First-principles data

crystal, system, method, remark, result
otherwise H-passivated Si(111) surface, "reaction CH3* + H* → CH4(g) (recombinative desorption) at two neighbouring top atoms (Ge-CH3 and Ge-H), surface cell area 1.15 nm²", r2SCAN+rVV10, -, ΔE_ZPE of activation -0.11 eV
low-cristobalite SiO2(101) with 4.9 single silanol groups per square nanometre, "reaction O-SiH(NMe2)2* → O-SiH2(NMe2)* + MeN=CH2 (β-hydride elimination; following O-H* + SiH(NMe2)3 → O-SiH(NMe2)2* + HNMe2; the grafted Si is bonded to one O of the surface), surface cell area 1.63 nm²", r2SCAN+rVV10, -, ΔE_ZPE of activation -0.13 eV; ZPE(separated products) − ZPE(initial state) -0.18 eV
clean Ge(001)-2×1, "reaction GeCl4(g) → GeCl3* + Cl* (dissociative adsorption; the two halves go to facing atoms of two dimer rows) at whichever two nearby dimer atoms give the lowest path (bare Ge and bare Ge), 2.56 nm² cell", r2SCAN+rVV10, -, "change in activation energy on including ZPE, with the adsorbed state as the initial state -0.01 eV; ZPE contribution to the saddle-point energy relative to the separated reactants 0.00 eV; change in zero-point energy on adsorption, before reaction 0.01 eV; ZPE(product) − ZPE(separated reactants) 0.01 eV"
Cl-terminated Si(001)-(2×1) except at the reaction site, "reaction GaCl3(g) → GaCl2* + Cl* (dissociative adsorption) at the two atoms of one dimer (bare Si and bare Si), surface cell area 2.36 nm²", r2SCAN+rVV10, the saddle may be that of another motion, "change in activation energy on including ZPE, with the adsorbed state as the initial state -0.01 eV; ZPE contribution to the saddle-point energy relative to the separated reactants 0.02 eV"
(0001) surface of β-Si3N4 terminated by OH (6.0 nm⁻²) and NH (6.0 nm⁻²), "etch step (*N)2(*NH)SiF + HF(g) → (*N)(*NH)SiF2 + *NH (HF breaking the Si-N back bond (to *N)), 1.50 nm² supercell", r2SCAN+rVV10, "the saddle may be that of another motion; the surface is metastable, as it has a lower form", "ΔE_ZPE, adsorbed reactant to TS 0.03 eV; vibrational zero-point correction to the saddle-point energy relative to the infinitely separated reactants 0.11 eV"